| Formula | Space group | System | Functional | Remark | Result |
|---|---|---|---|---|---|
| fcc platinum | - | - | r²SCAN | - | electronic density of states near the Fermi level (within about 0.2 eV) 1.753 states/eV per atom; avg. Fermi velocity vF 4.271 10⁵ m/s |
| MoNbSSe3 | #156 | - | r2SCAN+rVV10 | - | electronic density of states near the Fermi level (within about 0.2 eV) 0.461 states/eV per atom |
| Co4NiRh | #156 | pressurized to 6 GPa | PBE | - | electronic density of states near the Fermi level (within about 0.2 eV) 1.197 states/eV per atom; spin polarization near the Fermi level -46.33 %; maximum atom-resolved spin moment 1.691 μ_B |
| Br2LaZr | - | atomically thin sheet, both in-plane lattice constants changed by +3.6% | PBE | - | electronic density of states near the Fermi level (within about 0.2 eV) 1.218 states/eV per atom; strain energy per atom 16.35 meV atom⁻¹; average in-plane stress (tensile positive) 2.240 N/m |
| SrN2 (strontium diazenide) | #139 | - | PBE | - | electronic density of states near the Fermi level (within about 0.2 eV) 0.525 states/eV per atom; avg. Fermi velocity vF 5.017 10⁵ m/s |
| Cd2SSe | #166 | - | revPBE | doubtful | electronic density of states near the Fermi level (within about 0.2 eV) 0.096 states/eV per atom |
| half-Heusler NiSbZn | - | +1.5% uniaxial strain parallel to [111] | LDA | - | electronic density of states near the Fermi level (within about 0.2 eV) 0.374 states/eV per atom; avg. Fermi velocity vF 8.333 10⁵ m/s |
| epsilon-titanium dihydride | #139 | - | revPBE | - | electronic density of states near the Fermi level (within about 0.2 eV) 0.370 states/eV per atom; avg. Fermi velocity vF 2.551 10⁵ m/s |